Relaxed structures from a DFT study of these cases:
- an N dangling bond (backed by two Al and one Ga) with added F near the interface of SiO2 on the polar faces of Al0.25Ga0.75N
- an N dangling bond (backed by two Al and one Ga) near the interface of SiO2 on the polar faces of Al0.25Ga0.75N

They can include metastable forms and reference structures, such as a clean host or a free molecule. Learned potentials proposed many of the starting structures, and made any amorphous part.

A periodic cell (Al20FGa59H5N75O73Si33, charge -2), relaxed in r2SCAN:
266
Lattice="11.4786 0 0 -0.4415 11.4701 0 0.8757 -0.6175 24.9292" pbc="T T T"
N 2.34 8.832 0.482
N 8.433 7.15 0.621
N 4.649 11.058 0.621
N 9.422 4.152 0.722
N 6.241 4.872 0.799
N 3.322 5.711 0.774
N 0.206 6.441 0.77
N 5.431 7.93 0.758
N 1.91 0.4 0.889
N 7.248 1.896 0.902
N 1.051 3.38 0.887
N 7.81 10.31 0.876
N 10.396 1.124 0.967
N 4.145 2.681 0.983
Ga 10.296 7.76 1.147
Ga 4.117 9.291 1.247
Ga 3.764 0.832 1.336
Ga 8.032 5.402 1.296
Ga 1.945 7.035 1.308
N 10.799 9.562 1.257
Al 1.051 10.043 1.32
Ga 6.828 0.068 1.369
Ga 9.043 2.386 1.43
Ga 11.175 4.707 1.37
Al 5.042 6.172 1.418
Ga 7.235 8.497 1.355
Al 0.619 1.635 1.482
Ga 5.924 3.152 1.528
Ga 2.802 3.969 1.452
Al 9.53 10.823 1.472
N 6.784 0.09 3.331
N 3.753 0.862 3.318
N 11.194 4.673 3.324
N 8.04 5.43 3.296
N 5.028 6.214 3.327
N 2.002 7.015 3.306
N 10.281 7.65 3.272
N 7.179 8.488 3.316
N 4.146 9.222 3.267
N 1.213 10.005 3.272
N 0.651 1.635 3.353
N 8.991 2.412 3.383
N 5.925 3.199 3.448
N 2.829 3.994 3.396
N 9.411 10.842 3.375
Ga 10.806 9.489 3.627
Ga 1.981 0.324 3.906
Ga 9.409 4.213 3.943
Al 6.336 4.968 3.947
Al 3.281 5.748 3.931
Ga 0.177 6.48 3.89
Ga 8.541 7.213 3.909
Al 5.453 7.987 3.894
Al 2.424 8.76 3.922
Ga 7.673 10.277 3.946
Ga 4.591 11.018 3.933
Ga 10.339 1.127 3.953
Ga 7.231 1.867 3.981
Ga 4.141 2.651 3.963
Ga 1.049 3.426 3.962
N 3.252 5.753 5.844
N 5.43 8.025 5.816
N 10.795 9.516 5.765
N 1.959 0.35 5.86
N 10.339 1.123 5.899
N 7.208 1.838 5.929
N 4.132 2.648 5.915
N 1.013 3.443 5.904
N 9.459 4.215 5.904
N 6.339 4.97 5.851
N 0.213 6.444 5.888
N 8.531 7.243 5.884
N 2.433 8.733 5.857
N 7.632 10.31 5.917
N 4.616 11.01 5.916
Al 1.944 6.982 6.437
Ga 10.328 7.766 6.418
Ga 1.051 10.025 6.424
Ga 9.467 10.765 6.416
Al 6.782 0.088 6.499
Ga 3.716 0.838 6.492
Ga 0.635 1.623 6.483
Ga 8.998 2.398 6.465
Ga 5.915 3.184 6.497
Ga 2.796 3.957 6.462
Al 11.202 4.699 6.462
Ga 8.099 5.467 6.526
Ga 5.027 6.248 6.513
Ga 7.195 8.506 6.507
Al 4.16 9.257 6.47
N 6.773 0.112 8.404
N 0.663 1.58 8.437
N 8.986 2.385 8.393
N 2.822 3.92 8.406
N 11.198 4.666 8.355
N 1.946 6.964 8.351
N 10.291 7.776 8.402
N 4.196 9.236 8.393
N 1.082 10.099 8.425
N 9.454 10.769 8.388
N 3.686 0.888 8.456
N 5.878 3.228 8.462
N 8.048 5.446 8.492
N 5.074 6.25 8.52
N 7.146 8.483 8.487
Al 4.127 2.677 8.943
Ga 0.125 6.47 8.928
Ga 2.392 8.771 8.914
Al 1.968 0.37 9.049
Ga 10.323 1.102 8.966
Ga 7.219 1.912 9.03
Ga 1.045 3.391 9.04
Ga 9.43 4.165 9.013
Ga 3.288 5.684 9.031
Ga 7.676 10.284 8.995
Ga 4.574 11.048 9.035
Al 6.331 4.953 9.134
Ga 8.535 7.247 9.098
Ga 10.796 9.539 9.053
Al 5.438 8.011 9.159
N 4.089 2.733 10.781
N 10.308 1.126 10.883
N 9.443 4.102 10.926
N 0.162 6.492 10.863
N 2.373 8.695 10.864
N 7.702 10.293 10.928
N 1.996 0.398 11.01
N 7.258 1.919 10.992
N 1.001 3.31 10.992
N 3.208 5.723 11.023
N 4.542 11.03 11.03
N 6.317 4.933 11.1
N 8.55 7.248 11.054
N 10.842 9.582 11.07
Al 1.885 6.96 11.162
N 5.353 8.083 11.163
Ga 6.802 0.114 11.527
Ga 3.807 1.006 11.521
Ga 11.207 4.677 11.501
Ga 9.448 10.832 11.496
Al 0.555 1.543 11.57
Al 9.026 2.374 11.559
Ga 5.819 3.083 11.57
Ga 8.165 5.406 11.633
Al 3.953 9.346 11.65
Ga 1.187 10.06 11.577
Ga 2.754 3.895 11.653
Ga 10.35 7.747 11.732
Ga 7.232 8.543 11.694
Ga 4.974 6.216 11.788
O 5.011 1.934 13.021
O 2.64 9.82 13.103
O 11.707 0.965 13.197
H 2.8 3.783 13.173
O 11.379 5.124 13.25
H 10.574 7.872 13.242
O 6.952 -0.054 13.302
O 9.302 2.131 13.255
O 8.67 5.194 13.351
O 7.524 8.919 13.471
O 4.942 6.013 13.617
O 9.084 11.037 13.794
Si 10.284 1.08 13.969
Si 7.503 10.415 14.057
Si 10.062 5.229 14.152
O 3.172 7.688 14.487
Si 5.154 2.252 14.622
Si 2.978 9.282 14.644
O 6.346 3.387 14.688
Si 4.046 6.37 14.903
O 4.411 9.974 14.867
O 10.04 6.585 15.077
O 3.7 2.728 15.154
O 10.134 4.034 15.229
O 2.922 5.235 15.225
O 5.548 0.991 15.54
O 10.591 1.474 15.507
O 6.895 10.477 15.574
O 1.112 3.23 15.69
Si 2.643 3.754 15.823
O 7.655 5.661 15.756
O 1.929 9.548 15.841
Si 5.337 10.89 15.833
Si 11.022 2.969 16.02
Si 7.05 4.137 15.958
Si 8.885 6.702 16.181
O 4.912 6.675 16.276
O 8.645 8.302 16.487
O 10.959 9.646 16.591
O 8.064 3.109 16.686
O 5.805 4.335 16.986
Si 0.987 9.378 17.172
Si 9.509 9.424 17.308
O 4.803 10.546 17.309
O 2.906 3.801 17.394
O 10.546 3.088 17.576
Si 5.482 5.816 17.561
O 9.392 6.111 17.594
O 8.666 10.793 17.559
O 1.091 7.908 17.891
Si 8.973 3.025 18.038
O 6.831 6.328 18.321
O 1.427 10.516 18.259
O 4.332 5.662 18.673
O 8.747 1.63 18.797
Si 3.098 4.609 18.761
Si 8.327 5.827 18.787
O 9.934 8.983 18.805
Si 8.469 0.049 18.888
Si 4.913 10.969 18.872
O 8.472 4.221 19.031
O 1.798 5.529 19.035
O 6.907 -0.18 19.069
O 4.522 0.877 19.107
Si 1.326 7.062 19.298
O 4.432 9.684 19.745
Si 1.708 -0.368 19.788
O 3.447 3.424 19.791
O 2.13 1.187 19.939
O 8.751 6.72 20.023
Si 3.624 1.841 20.084
O 2.522 7.834 20.061
O 11.45 6.885 20.174
Si 9.966 9.872 20.179
O 8.688 10.847 20.202
O 11.219 10.881 20.228
Si 3.276 9.101 20.741
O 2.195 10.304 20.831
Si 10.029 7.125 20.94
O 9.99 8.719 21.283
O 4.379 1.863 21.5
O 5.845 -0.269 22.091
O 3.743 8.695 22.231
O 9.731 6.265 22.253
Si 5.288 1.138 22.617
O 1.835 7.21 23.138
O 6.165 8.61 23.23
O 5.341 4.145 23.272
O 11.44 4.377 23.32
O 6.466 1.928 23.395
O 10.336 1.921 23.386
O 8.777 3.971 23.406
O 2.757 4.656 23.441
O 1.601 0.84 23.508
O 7.503 6.234 23.536
Ga 6.062 10.354 23.55
O 8.24 -0.569 23.607
O 4.756 6.578 23.582
O 8.728 8.338 23.564
Si 2.817 8.362 23.568
O 10.368 10.345 23.621
O 4.17 0.626 23.745
Ga 1.2 5.622 23.749
Si 9.172 6.792 23.713
O 2.088 9.828 23.679
Si 10.238 3.455 23.827
Ga 7.026 3.74 23.773
Ga 11.339 0.559 23.925
Si 4.216 5.064 23.896
Si 6.244 7.199 23.901
F 10.927 7.21 23.972
Si 8.913 9.843 24.032
Si 2.761 -0.094 24.06
H 8.082 1.256 24.805
H 1.965 2.768 24.791
H 5.116 2.111 24.898

A periodic cell (Al20FGa59H5N75O73Si33, charge +1, net moment 1 μB), relaxed in r2SCAN:
266
Lattice="11.4786 0 0 -0.4415 11.4701 0 0.8757 -0.6175 24.9292" pbc="T T T"
N 2.311 8.803 0.441
N 8.489 7.176 0.503
N 4.605 11.044 0.601
N 9.406 4.158 0.686
N 6.242 4.886 0.75
N 3.306 5.699 0.737
N 0.165 6.436 0.704
N 5.421 7.919 0.694
N 7.785 10.321 0.827
N 1.883 0.408 0.861
N 10.376 1.125 0.911
N 7.224 1.9 0.864
N 4.131 2.679 0.947
N 1.038 3.378 0.851
N 10.742 9.5 0.945
Ga 4.094 9.277 1.231
Al 1.085 10.052 1.242
Ga 6.788 0.077 1.337
Ga 3.74 0.835 1.325
Ga 11.164 4.682 1.342
Ga 8.029 5.4 1.263
Ga 1.923 7.013 1.279
Ga 10.268 7.621 1.309
Ga 7.221 8.514 1.31
Ga 9.016 2.388 1.399
Ga 2.787 3.957 1.438
Al 5.024 6.166 1.392
Al 9.46 10.867 1.427
Al 0.593 1.641 1.455
Ga 5.908 3.159 1.499
N 4.105 9.214 3.23
N 1.095 9.969 3.176
N 6.776 0.077 3.295
N 3.724 0.842 3.292
N 0.627 1.631 3.32
N 8.978 2.393 3.346
N 11.175 4.675 3.29
N 8.034 5.436 3.251
N 5.011 6.208 3.289
N 1.973 6.998 3.266
N 10.271 7.685 3.267
N 7.161 8.476 3.262
N 9.451 10.782 3.3
N 5.909 3.194 3.411
N 2.811 3.984 3.369
Ga 1.946 0.312 3.875
Ga 10.328 1.113 3.931
Ga 9.395 4.197 3.928
Al 6.32 4.962 3.929
Al 3.266 5.737 3.917
Ga 0.174 6.457 3.901
Ga 8.502 7.206 3.918
Al 5.426 7.979 3.874
Al 2.378 8.749 3.882
Ga 10.783 9.485 3.867
Ga 7.663 10.264 3.916
Ga 4.576 11.01 3.92
Ga 7.213 1.862 3.965
Ga 4.124 2.641 3.952
Ga 1.034 3.419 3.952
N 1.939 0.329 5.823
N 6.328 4.963 5.825
N 3.236 5.748 5.82
N 5.417 8.019 5.787
N 2.404 8.732 5.813
N 10.778 9.504 5.816
N 10.322 1.103 5.868
N 7.195 1.83 5.904
N 4.117 2.64 5.892
N 0.997 3.434 5.886
N 9.446 4.206 5.879
N 0.192 6.439 5.871
N 8.521 7.237 5.869
N 7.628 10.301 5.877
N 4.603 11 5.888
Al 1.933 6.976 6.431
Al 6.769 0.079 6.487
Ga 3.701 0.83 6.481
Ga 0.62 1.611 6.476
Ga 8.983 2.389 6.46
Ga 5.901 3.176 6.492
Ga 2.785 3.95 6.46
Al 11.187 4.686 6.464
Ga 8.082 5.451 6.525
Ga 5.014 6.239 6.508
Ga 10.307 7.735 6.465
Ga 7.176 8.501 6.505
Al 4.142 9.248 6.455
Ga 1.059 10.023 6.462
Ga 9.435 10.772 6.454
N 1.936 6.957 8.335
N 6.767 0.099 8.386
N 3.677 0.879 8.439
N 0.655 1.569 8.422
N 8.983 2.378 8.384
N 5.871 3.218 8.449
N 2.815 3.913 8.398
N 11.188 4.662 8.352
N 10.284 7.769 8.418
N 4.183 9.226 8.373
N 1.072 10.088 8.43
N 9.446 10.761 8.394
N 8.041 5.437 8.481
N 5.066 6.24 8.507
N 7.139 8.476 8.474
Al 4.122 2.667 8.946
Ga 0.128 6.459 8.947
Ga 2.387 8.756 8.929
Ga 10.317 1.095 8.984
Ga 7.213 1.901 9.031
Ga 1.039 3.381 9.04
Ga 9.421 4.159 9.025
Ga 3.28 5.678 9.039
Ga 7.667 10.278 9.012
Ga 4.565 11.037 9.033
Al 1.964 0.362 9.057
Al 6.323 4.942 9.138
Ga 8.521 7.236 9.107
Ga 10.788 9.534 9.088
Al 5.425 8.003 9.159
N 4.088 2.726 10.785
N 10.305 1.115 10.889
N 9.444 4.096 10.944
N 0.157 6.492 10.876
N 2.367 8.685 10.866
N 7.703 10.286 10.931
N 1.997 0.389 11.008
N 7.26 1.911 10.983
N 0.995 3.305 10.988
N 3.207 5.717 11.028
N 4.538 11.021 11.025
N 6.322 4.925 11.103
N 8.541 7.241 11.054
N 10.837 9.581 11.096
Al 1.883 6.954 11.199
N 5.348 8.076 11.154
Ga 6.796 0.108 11.531
Ga 3.809 0.999 11.521
Ga 11.211 4.672 11.525
Al 0.556 1.534 11.574
Al 9.021 2.359 11.576
Ga 5.823 3.076 11.59
Ga 1.193 10.054 11.606
Ga 9.436 10.829 11.565
Ga 2.755 3.888 11.658
Ga 8.153 5.41 11.662
Ga 10.335 7.74 11.742
Ga 7.217 8.54 11.699
Al 3.948 9.336 11.668
Ga 4.977 6.215 11.81
O 5.076 1.973 13.036
O 2.659 9.771 13.109
O 11.72 0.944 13.189
H 2.778 3.774 13.181
O 6.957 -0.069 13.299
O 9.32 2.13 13.265
O 11.405 5.141 13.263
H 10.515 7.858 13.265
O 8.72 5.229 13.37
O 7.539 8.909 13.465
O 5 6.027 13.632
O 9.097 11.032 13.75
Si 10.307 1.078 13.977
Si 7.509 10.404 14.056
Si 10.11 5.232 14.202
Si 5.215 2.279 14.647
O 3.283 7.707 14.579
Si 3.005 9.289 14.679
O 6.398 3.417 14.757
O 4.398 10.056 14.889
Si 4.142 6.369 14.956
O 3.745 2.735 15.145
O 10.175 4.004 15.234
O 2.994 5.245 15.236
O 10.101 6.562 15.158
O 10.639 1.459 15.509
O 5.622 1.024 15.565
O 6.92 10.471 15.571
O 1.168 3.238 15.687
Si 2.699 3.762 15.826
O 1.899 9.545 15.826
O 7.764 5.599 15.861
Si 5.372 10.921 15.85
Si 11.086 2.952 16.028
Si 7.129 4.085 16.055
O 5.04 6.61 16.324
Si 8.949 6.682 16.28
O 8.646 8.279 16.505
O 10.929 9.663 16.643
O 8.145 3.026 16.735
O 5.925 4.295 17.124
Si 0.973 9.398 17.169
Si 9.479 9.405 17.347
O 4.863 10.569 17.334
O 2.984 3.806 17.393
O 10.633 3.073 17.587
O 8.622 10.76 17.617
Si 5.59 5.79 17.652
O 9.472 6.186 17.73
O 1.075 7.939 17.912
Si 9.072 2.98 18.078
O 1.442 10.538 18.243
O 6.928 6.302 18.467
O 4.395 5.662 18.722
Si 3.137 4.636 18.75
O 9.873 8.919 18.846
Si 5.364 -0.427 18.879
Si 8.473 0.052 18.946
O 8.887 1.601 18.875
Si 8.432 5.794 18.916
O 1.834 5.562 18.984
O 6.893 -0.038 19.129
O 4.48 0.925 19.083
O 8.575 4.181 19.062
Si 1.383 7.085 19.285
Si 1.675 -0.356 19.76
O 3.399 3.458 19.815
O 4.449 9.774 19.789
O 2.08 1.201 19.932
Si 3.564 1.872 20.046
O 2.603 7.849 20.022
Si 9.943 9.851 20.186
O 11.18 10.882 20.177
O 8.905 6.507 20.282
O 11.576 6.905 20.273
O 8.639 10.787 20.259
Si 3.271 9.146 20.713
O 2.146 10.307 20.825
Si 10.185 7.138 21.056
O 10.034 8.728 21.324
O 4.3 1.872 21.486
O 5.85 -0.23 22.066
O 3.69 8.731 22.235
Si 5.223 1.16 22.565
O 10.106 6.475 22.567
O 1.742 7.196 23.11
O 5.368 4.167 23.23
O 6.12 8.618 23.167
O 6.412 1.968 23.333
O 11.49 4.285 23.275
O 10.201 1.934 23.378
O 8.798 4.116 23.371
O 2.765 4.598 23.401
O 7.409 6.24 23.413
O 1.566 0.852 23.478
O 4.689 6.566 23.53
Si 2.75 8.348 23.525
Ga 5.962 10.347 23.548
O 10.242 10.443 23.51
O 8.126 -0.556 23.608
O 8.688 8.343 23.558
O 4.149 0.593 23.708
Ga 7.052 3.767 23.732
Ga 1.223 5.549 23.673
Si 8.967 6.767 23.682
O 2.023 9.815 23.716
Si 10.222 3.473 23.794
Si 6.151 7.217 23.846
Ga 11.29 0.611 23.852
Si 4.205 5.04 23.87
Si 2.72 -0.089 24.027
Si 8.833 9.879 23.971
F 11.427 8.506 24.455
H 8.075 1.247 24.767
H 1.954 2.764 24.754
H 5.09 2.103 24.863

A periodic cell (Al20FGa59H5N75O73Si33, charge +2), relaxed in r2SCAN:
266
Lattice="11.4786 0 0 -0.4415 11.4701 0 0.8757 -0.6175 24.9292" pbc="T T T"
N 2.318 8.794 0.444
N 8.494 7.167 0.503
N 4.61 11.038 0.602
N 9.411 4.151 0.693
N 3.311 5.693 0.74
N 0.171 6.429 0.707
N 5.425 7.911 0.696
N 6.247 4.878 0.754
N 7.785 10.312 0.832
N 1.89 0.402 0.864
N 10.382 1.119 0.917
N 7.229 1.892 0.868
N 1.044 3.373 0.854
N 10.747 9.491 0.945
N 4.137 2.672 0.951
Ga 4.099 9.271 1.228
Al 1.09 10.046 1.235
Ga 6.791 0.068 1.336
Ga 3.746 0.828 1.322
Ga 11.17 4.676 1.339
Ga 8.033 5.393 1.26
Ga 1.929 7.007 1.277
Ga 10.271 7.612 1.305
Ga 7.224 8.503 1.307
Ga 9.021 2.38 1.398
Ga 2.793 3.952 1.437
Al 5.029 6.159 1.392
Al 9.465 10.857 1.419
Al 0.602 1.636 1.452
Ga 5.913 3.152 1.498
N 4.109 9.208 3.233
N 1.098 9.963 3.176
N 6.78 0.07 3.299
N 3.729 0.837 3.294
N 0.632 1.626 3.322
N 11.18 4.67 3.293
N 8.04 5.43 3.256
N 5.015 6.202 3.293
N 1.977 6.992 3.269
N 10.275 7.679 3.269
N 7.166 8.468 3.264
N 9.455 10.775 3.299
N 8.983 2.386 3.351
N 5.913 3.187 3.415
N 2.816 3.978 3.372
Ga 1.951 0.303 3.871
Ga 10.334 1.103 3.927
Ga 9.401 4.191 3.926
Al 6.324 4.956 3.929
Al 3.271 5.732 3.916
Ga 0.18 6.453 3.898
Ga 8.507 7.2 3.916
Al 5.429 7.973 3.874
Al 2.382 8.744 3.881
Ga 10.79 9.477 3.863
Ga 7.668 10.256 3.912
Ga 4.58 11.002 3.919
Ga 7.216 1.854 3.963
Ga 4.128 2.634 3.951
Ga 1.04 3.413 3.95
N 1.94 0.326 5.825
N 6.33 4.959 5.829
N 3.238 5.746 5.824
N 5.419 8.016 5.791
N 2.404 8.73 5.816
N 10.78 9.502 5.817
N 10.324 1.098 5.869
N 7.197 1.826 5.907
N 4.119 2.637 5.894
N 1.001 3.43 5.888
N 9.449 4.202 5.883
N 0.193 6.439 5.874
N 8.524 7.233 5.872
N 7.631 10.297 5.878
N 4.603 10.997 5.89
Al 1.936 6.975 6.431
Al 6.769 0.074 6.485
Ga 3.704 0.828 6.48
Ga 0.623 1.609 6.475
Ga 8.985 2.384 6.458
Ga 5.903 3.172 6.491
Ga 2.79 3.949 6.457
Al 11.191 4.685 6.461
Ga 8.083 5.447 6.522
Ga 5.016 6.237 6.508
Ga 10.309 7.732 6.463
Ga 7.176 8.497 6.504
Al 4.143 9.246 6.457
Ga 1.06 10.021 6.463
Ga 9.436 10.766 6.453
N 1.934 6.958 8.341
N 6.768 0.097 8.388
N 3.676 0.879 8.44
N 0.654 1.57 8.424
N 8.983 2.376 8.383
N 2.814 3.914 8.401
N 11.19 4.666 8.353
N 10.283 7.772 8.424
N 4.182 9.226 8.376
N 1.07 10.089 8.434
N 9.446 10.76 8.396
N 5.87 3.217 8.45
N 8.041 5.437 8.481
N 5.065 6.24 8.51
N 7.138 8.476 8.478
Al 4.123 2.665 8.945
Ga 0.13 6.46 8.945
Ga 2.387 8.759 8.936
Ga 10.318 1.093 8.986
Ga 7.213 1.899 9.03
Ga 1.041 3.38 9.035
Ga 9.423 4.157 9.023
Ga 3.28 5.68 9.039
Ga 7.668 10.277 9.017
Ga 4.564 11.036 9.036
Al 1.965 0.363 9.062
Al 6.321 4.941 9.139
Ga 8.521 7.234 9.105
Ga 10.791 9.537 9.095
Al 5.423 8.003 9.164
N 4.079 2.735 10.789
N 10.3 1.117 10.89
N 9.442 4.1 10.938
N 0.147 6.505 10.88
N 2.364 8.691 10.872
N 7.701 10.29 10.934
N 1.996 0.397 11.011
N 7.257 1.914 10.98
N 0.984 3.312 10.988
N 3.201 5.721 11.032
N 4.534 11.026 11.026
N 6.318 4.928 11.102
N 8.533 7.248 11.056
N 10.835 9.591 11.114
Al 1.879 6.963 11.21
N 5.345 8.08 11.159
Ga 6.789 0.113 11.532
Ga 3.807 1.004 11.534
Ga 11.201 4.678 11.526
Al 0.552 1.537 11.576
Al 9.016 2.364 11.578
Ga 5.822 3.081 11.594
Ga 2.751 3.898 11.643
Ga 1.198 10.066 11.628
Ga 9.427 10.837 11.59
Ga 8.146 5.409 11.665
Ga 10.323 7.747 11.731
Ga 7.208 8.547 11.707
Al 3.944 9.343 11.676
Ga 4.976 6.22 11.816
O 5.069 1.97 13.027
O 2.645 9.794 13.109
O 11.714 0.945 13.188
H 2.728 3.776 13.176
O 6.954 -0.058 13.297
O 9.322 2.143 13.265
O 11.403 5.153 13.26
H 10.462 7.872 13.271
O 8.719 5.239 13.366
O 7.537 8.923 13.467
O 4.998 6.019 13.631
O 9.092 11.044 13.745
Si 10.304 1.091 13.982
Si 7.502 10.418 14.065
Si 10.104 5.24 14.199
O 3.283 7.716 14.54
Si 5.207 2.288 14.642
O 6.394 3.421 14.743
Si 3.001 9.297 14.678
Si 4.132 6.378 14.95
O 4.398 10.061 14.876
O 3.731 2.757 15.114
O 10.099 6.579 15.146
O 10.174 4.019 15.235
O 2.976 5.259 15.22
O 10.636 1.473 15.51
O 5.599 1.033 15.562
O 6.911 10.489 15.575
O 1.162 3.251 15.689
Si 2.692 3.778 15.823
O 7.761 5.613 15.843
O 1.905 9.541 15.831
Si 5.358 10.929 15.852
Si 11.082 2.965 16.035
Si 7.124 4.098 16.043
O 5.022 6.624 16.318
Si 8.941 6.697 16.273
O 8.647 8.294 16.493
O 10.936 9.665 16.639
O 8.139 3.04 16.723
O 5.916 4.312 17.104
Si 0.977 9.397 17.176
Si 9.486 9.414 17.344
O 4.843 10.572 17.33
O 2.997 3.818 17.384
O 10.622 3.088 17.589
Si 5.582 5.803 17.645
O 8.632 10.772 17.608
O 9.466 6.195 17.719
O 1.078 7.936 17.912
Si 9.058 2.991 18.074
O 1.445 10.536 18.25
O 6.924 6.318 18.449
O 4.395 5.668 18.722
Si 3.139 4.638 18.751
O 9.874 8.925 18.843
Si 5.361 -0.431 18.878
Si 8.473 0.057 18.938
O 8.871 1.611 18.865
Si 8.425 5.806 18.908
O 1.833 5.559 18.984
O 6.894 -0.05 19.113
O 4.484 0.923 19.088
O 8.559 4.193 19.053
Si 1.383 7.083 19.286
Si 1.678 -0.357 19.768
O 3.403 3.456 19.808
O 4.451 9.769 19.787
O 2.085 1.2 19.941
O 2.602 7.845 20.025
Si 3.568 1.871 20.05
Si 9.942 9.855 20.184
O 11.184 10.879 20.186
O 8.899 6.516 20.273
O 11.573 6.908 20.271
O 8.643 10.798 20.252
Si 3.273 9.143 20.712
O 2.151 10.306 20.833
Si 10.181 7.141 21.05
O 10.025 8.731 21.323
O 4.307 1.876 21.49
O 5.852 -0.233 22.064
O 3.696 8.726 22.235
Si 5.23 1.159 22.566
O 10.105 6.469 22.56
O 1.748 7.188 23.112
O 5.374 4.165 23.232
O 6.122 8.613 23.172
O 6.419 1.961 23.342
O 11.495 4.277 23.282
O 10.199 1.925 23.389
O 8.803 4.115 23.381
O 2.768 4.588 23.406
O 7.41 6.231 23.414
O 1.571 0.846 23.486
O 4.69 6.562 23.532
Si 2.758 8.34 23.524
Ga 5.965 10.345 23.542
O 10.251 10.429 23.536
O 8.133 -0.564 23.61
O 8.689 8.331 23.564
O 4.156 0.588 23.71
Ga 7.056 3.755 23.73
Ga 1.229 5.542 23.669
Si 8.97 6.754 23.678
O 2.03 9.805 23.728
Ga 11.296 0.605 23.848
Si 10.226 3.466 23.798
Si 6.155 7.209 23.846
Si 4.209 5.034 23.871
Si 2.728 -0.096 24.027
Si 8.835 9.866 23.976
F 11.435 8.489 24.457
H 8.079 1.24 24.771
H 1.961 2.759 24.757
H 5.097 2.097 24.866
